First-principles data

a free film of θ (C2/m) Al2O3 (with water at a chemical potential of -1.0 eV from a free molecule's energy at 0 K, from bulk and surface energies alone) was studied in PBEsol on r2SCAN+rVV10 geometries (remark: the same calculation in r2SCAN+rVV10 missed its lab check; rough under about 2 nm), where its thickness below which it is more stable than the α (corundum, R-3c) phase (at that phase's density) equals 0.53 nm.